CoSb2O3Br2 in P-1, triclinic, freestanding sheet, 1 layer
functional: r²SCAN+rVV10
remark: not the ground state; doubtful
mean electron effective mass: 3.84 electron masses

InAl4PAs4 in Cm
functional: rMS-RPBEl
remark: doubtful
mean electron effective mass: 0.34 electron masses

Bi2S2Te in R3m, rhombohedral
functional: DFT-LDA
mean electron effective mass: 0.21 electron masses

ordered Rb0.5Li0.5Br in Immm, orthorhombic
functional: r²SCAN+D3(BJ)
mean electron effective mass: 0.38 electron masses

Sr2SiGeH12 in R-3m, rhombohedral
functional: GGA-PBEsol
mean electron effective mass: 0.29 electron masses

AgCd2AlTe4 in I-42m, tetragonal
functional: mTASK
mean electron effective mass: 0.17 electron masses

LiCuGa2Se4 in I-42m, tetragonal
functional: r2SCAN meta-GGA
mean electron effective mass: 0.15 electron masses

Li2PdI6 in P-31m, trigonal
functional: SCAN
remark: doubtful
mean electron effective mass: 1.94 electron masses